First-principles data

Within r²SCAN+rVV10, thallium gallium diselenide (TlGaSe$_{2}$) [I4/mcm, #140] is found to have a first moment of the normalized thallium partial phonon density of states of 42 cm⁻¹, a first moment of the normalized gallium partial phonon density of states of 172 cm⁻¹ and a first moment of the normalized selenium partial phonon density of states of 135 cm⁻¹.
Within r2SCAN, RhAlBiO$_{6}$ [P-31c, #163] is found to have a first moment of the normalized bismuth partial phonon density of states of 127 cm⁻¹, a first moment of the normalized aluminum partial phonon density of states of 383 cm⁻¹, a first moment of the normalized rhodium partial phonon density of states of 273 cm⁻¹ and a first moment of the normalized oxygen partial phonon density of states of 442 cm⁻¹.
Within r2SCAN, BeCdSi2P4 [I-4] is found to have a first moment of the normalized beryllium partial phonon density of states of 442 cm⁻¹, a first moment of the normalized cadmium partial phonon density of states of 115 cm⁻¹, a first moment of the normalized silicon partial phonon density of states of 354 cm⁻¹ and a first moment of the normalized phosphorus partial phonon density of states of 312 cm⁻¹.
CrSiSe$_{3}$ [R-3, #148] was studied in r²SCAN+rVV10, where its first moment of the normalized chromium partial phonon density of states equals 213 cm⁻¹, its first moment of the normalized silicon partial phonon density of states equals 377 cm⁻¹ and its first moment of the normalized selenium partial phonon density of states equals 156 cm⁻¹.